amorphous InGaO_x (In/Ga = 1/2), Ga atom (bonded to 4 O and 1 H; to 5 O without the defect; 1.89 Å from the defect) at an O vacancy holding one H (charge +1; as H on metal; the missing O was bonded to 1 In and 2 Ga; nearest metals Ga at 1.8 Å, Ga at 1.9 Å, In at 2.1 Å, Ga at 3.0 Å and Ga at 3.3 Å) / HSE06 on r2SCAN geometries (remark: such values missed their lab check; a learned potential made the glass) / quadrupole coupling C_Q of ⁷¹Ga: -18.7 MHz
amorphous GaZnO_x (Ga/Zn = 5/1), Ga atom (bonded to 5 O; 3.25 Å from the defect) at interstitial H (charge -1; as H on metal; nearest metals Ga at 1.6 Å, Zn at 2.2 Å, Zn at 2.8 Å, Ga at 2.9 Å and Ga at 3.0 Å) / HSE06 on r2SCAN geometries (remark: such values missed their lab check; a learned potential made the glass; usually not the lowest form at this charge) / quadrupole coupling C_Q of ⁷¹Ga: 20.9 MHz
amorphous In-Ga-Zn oxide (In:Ga:Zn = 1:4:1), Ga atom (bonded to 4 O; 3.19 Å from the defect) at interstitial H (charge -1; as a hydroxyl; nearest metals Ga at 2.4 Å, Ga at 2.4 Å, Ga at 2.5 Å, In at 2.6 Å and Ga at 2.8 Å) / LAK on r2SCAN geometries (remark: such values missed their lab check; a learned potential made the glass; metals trap two of the electrons, and in HSE06 such forms are almost never as stable as charge +1; includes a lasting rearrangement of the glass) / quadrupole coupling C_Q of ⁷¹Ga: 19.0 MHz
Ga2O3 in the amorphous phase, Ga atom (bonded to 6 O; 2.61 Å from the defect) at interstitial H (charge -1; as a hydroxyl; nearest metals Ga at 2.5 Å, Ga at 2.6 Å, Ga at 2.9 Å, Ga at 3.2 Å and Ga at 3.2 Å) / HSE06 on r2SCAN geometries (remark: such values missed their lab check; a learned potential made the glass; it may ionize in a larger cell; metals trap two of the electrons) / quadrupole coupling C_Q of ⁷¹Ga: -10.5 MHz
amorphous In-Ga-Zn oxide (In:Ga:Zn = 5:1:3), Ga atom (bonded to 4 O; to 6 O without the defect; 3.17 Å from the defect) at interstitial H (charge -1; as H on metal; nearest metals Zn at 1.7 Å, Zn at 1.9 Å, In at 2.3 Å, Ga at 2.4 Å and Zn at 3.1 Å) / DFT-r2SCAN (remark: such values missed their lab check; a learned potential made the glass; usually not the lowest form at this charge) / quadrupole coupling C_Q of ⁷¹Ga: 27.5 MHz / field-gradient asymmetry η: 0.19
amorphous InGaO_x (In/Ga = 1/5), Ga atom (bonded to 5 O; to 4 O without the defect; 2.79 Å from the defect) at interstitial H (charge -1; as a hydroxyl; nearest metals Ga at 2.4 Å, Ga at 2.6 Å, Ga at 2.7 Å, Ga at 2.7 Å and Ga at 2.8 Å) / DFT-r2SCAN (remark: such values missed their lab check; a learned potential made the glass; metals trap two of the electrons, and in HSE06 such forms are almost never as stable as charge +1) / quadrupole coupling C_Q of ⁷¹Ga: -19.4 MHz / field-gradient asymmetry η: 0.89
amorphous In-Ga-Zn oxide (In:Ga:Zn = 1:3:6), Ga atom (with a share of the trapped electrons; neighbours O at 1.86, 1.90, 1.99 and 2.11 Å; nearest metal In at 2.65 Å; 3.57 Å from the defect) at interstitial H (charge -1; as a hydroxyl; nearest metals Zn at 2.6 Å, Zn at 2.6 Å, Zn at 2.6 Å, Ga at 2.7 Å and Zn at 2.7 Å) / LAK on r2SCAN geometries (remark: such values missed their lab check; a learned potential made the glass; metals trap two of the electrons, and in HSE06 such forms are almost never as stable as charge +1; includes a lasting rearrangement of the glass) / quadrupole coupling C_Q of ⁷¹Ga: 11.3 MHz / field-gradient asymmetry η: 0.74
amorphous GaZnO_x (Ga/Zn = 1/5), Ga atom (neighbours O at 1.84, 1.85 and 1.87 Å; H at 1.62 Å; nearest metal Zn at 2.95 Å; 1.62 Å from the defect) at an O vacancy holding two H (charge 0; as two H on metals; the missing O was bonded to 2 Ga and 1 Zn; nearest metals Ga at 1.8 Å, Zn at 2.0 Å, Ga at 2.8 Å, Zn at 3.2 Å and Zn at 3.3 Å) / HSE06 on r2SCAN geometries (remark: such values missed their lab check; a learned potential made the glass; includes a lasting rearrangement of the glass) / quadrupole coupling C_Q of ⁷¹Ga: -6.8 MHz / field-gradient asymmetry η: 0.62
amorphous In-Ga-Zn oxide (In:Ga:Zn = 1:3:2), Ga atom (bonded to 5 O at 1.88 to 2.09 Å), defect-free, quenched sample 6 / LAK on r2SCAN geometries (remark: such values missed their lab check; a learned potential made the glass) / quadrupole coupling C_Q of ⁷¹Ga: -13.7 MHz
amorphous GaZnO_x (Ga/Zn = 1/2), Ga atom (bonded to 4 O at 1.84 to 1.91 Å), defect-free, quenched sample 6 / LAK on r2SCAN geometries (remark: such values missed their lab check; a learned potential made the glass) / quadrupole coupling C_Q of ⁷¹Ga: 14.6 MHz
amorphous Ga-Zn oxide (Ga:Zn = 2:1), Ga atom (bonded to 4 O; 2.40 Å from the defect) at an O vacancy (charge +2; the missing O was bonded to 2 Ga and 1 Zn; nearest metals Ga at 1.8 Å, Zn at 2.3 Å, Ga at 2.4 Å, Ga at 3.1 Å and Ga at 3.1 Å) / DFT-r2SCAN (remark: such values missed their lab check; a learned potential made the glass) / quadrupole coupling C_Q of ⁷¹Ga: 23.9 MHz / field-gradient asymmetry η: 0.12
amorphous InGaO_x (In/Ga = 2/1), Ga atom (bonded to 4 O; 3.52 Å from the defect) at an O vacancy holding one H (charge -1; as H on metal; the missing O was bonded to 1 In and 2 Ga; nearest metals In at 1.5 Å, Ga at 2.1 Å, Ga at 2.1 Å, In at 3.2 Å and Ga at 3.4 Å) / DFT-r2SCAN (remark: such values missed their lab check; a learned potential made the glass; the structure isn't a minimum in HSE06; it may ionize in a larger cell; metals trap two of the electrons, and in HSE06 such forms are almost never as stable as charge +1; the sign means little, as η is near 1) / quadrupole coupling C_Q of ⁷¹Ga: -21.4 MHz / field-gradient asymmetry η: 0.99
amorphous GaZnO_x (Ga/Zn = 1/1), Ga atom (bonded to 4 O; 2.73 Å from the defect) at an O vacancy (charge +2; the missing O was bonded to 2 Ga and 1 Zn; nearest metals Ga at 1.7 Å, Ga at 2.0 Å, Zn at 2.3 Å, Ga at 2.6 Å and Ga at 2.7 Å) / HSE06 on r2SCAN geometries (remark: such values missed their lab check; a learned potential made the glass) / quadrupole coupling C_Q of ⁷¹Ga: -20.8 MHz
amorphous In-Ga-Zn-O (In:Ga:Zn = 1:1:2), Ga atom (bonded to 4 O; 3.97 Å from the defect) at an O vacancy (charge +2; the missing O was bonded to 1 Ga and 3 Zn; nearest metals Zn at 2.2 Å, Zn at 2.3 Å, Zn at 2.3 Å, Ga at 2.7 Å and Zn at 3.2 Å) / LAK on r2SCAN geometries (remark: such values missed their lab check; a learned potential made the glass) / quadrupole coupling C_Q of ⁷¹Ga: -17.5 MHz
amorphous In-Ga-Zn-O (In:Ga:Zn = 3:2:1), Ga atom (bonded to 4 O; 2.85 Å from the defect) at interstitial H (charge +1; as a hydroxyl; nearest metals Zn at 2.4 Å, In at 2.5 Å, Zn at 2.5 Å, Ga at 2.6 Å and Zn at 2.7 Å) / LAK on r2SCAN geometries (remark: such values missed their lab check; a learned potential made the glass) / quadrupole coupling C_Q of ⁷¹Ga: 10.7 MHz
amorphous In-Ga-Zn-O (In:Ga:Zn = 3:1:1), Ga atom (bonded to 5 O; 2.96 Å from the defect) at interstitial H (charge +1; as a hydroxyl; nearest metals In at 2.4 Å, Zn at 2.6 Å, In at 2.6 Å, In at 2.9 Å and Ga at 3.0 Å) / LAK on r2SCAN geometries (remark: such values missed their lab check; a learned potential made the glass) / quadrupole coupling C_Q of ⁷¹Ga: -13.5 MHz
amorphous In-Ga-Zn-O (In:Ga:Zn = 1:2:1), Ga atom (with a share of the trapped electrons; neighbours O at 1.95, 2.01 and 2.14 Å; nearest metal Zn at 2.51 Å; 1.68 Å from the defect) at an O vacancy (charge 0; the missing O was bonded to 1 In, 1 Ga and 1 Zn; nearest metals Ga at 1.7 Å, Zn at 1.7 Å, In at 2.9 Å, Ga at 3.1 Å and Ga at 3.2 Å) / HSE06 on r2SCAN geometries (remark: such values missed their lab check; a learned potential made the glass; includes a lasting rearrangement of the glass) / quadrupole coupling C_Q of ⁷¹Ga: -35.0 MHz / field-gradient asymmetry η: 0.71
amorphous InGaO_x (In/Ga = 3/1), Ga atom (bonded to 4 O at 1.80 to 1.89 Å), defect-free, quenched sample 5 / LAK on r2SCAN geometries (remark: such values missed their lab check; a learned potential made the glass) / quadrupole coupling C_Q of ⁷¹Ga: 21.7 MHz
amorphous In-Ga-Zn oxide (In:Ga:Zn = 2:1:1), Ga atom (bonded to 4 O; to 5 O without the defect; 2.17 Å from the defect) at an O vacancy (charge 0; the missing O was bonded to 2 In, 1 Ga and 1 Zn; nearest metals Ga at 2.2 Å, Zn at 2.2 Å, In at 2.3 Å, In at 2.6 Å and In at 3.0 Å) / LAK on r2SCAN geometries (remark: such values missed their lab check; a learned potential made the glass; includes a lasting rearrangement of the glass) / quadrupole coupling C_Q of ⁷¹Ga: 14.5 MHz
amorphous In-Ga-Zn-O (In:Ga:Zn = 2:3:1), Ga atom (neighbours O at 1.77, 1.83, 1.86 and 1.88 Å; nearest metal Ga at 3.03 Å; 2.3 Å from the defect) at interstitial H (charge +1; as a hydroxyl; nearest metals Ga at 2.3 Å, Zn at 2.5 Å, In at 2.6 Å, Ga at 3.0 Å and In at 3.2 Å) / LAK on r2SCAN geometries (remark: such values missed their lab check; a learned potential made the glass) / quadrupole coupling C_Q of ⁷¹Ga: -12.4 MHz / field-gradient asymmetry η: 0.30
amorphous InGaO_x (In/Ga = 1/1), Ga atom (bonded to 4 O; 3.70 Å from the defect) at an O vacancy holding one H (charge +1; as H on metal; the missing O was bonded to 1 In and 2 Ga; nearest metals Ga at 1.6 Å, In at 2.1 Å, Ga at 2.1 Å, In at 3.5 Å and Ga at 3.7 Å) / DFT-r2SCAN (remark: such values missed their lab check; a learned potential made the glass) / quadrupole coupling C_Q of ⁷¹Ga: 32.0 MHz / field-gradient asymmetry η: 0.20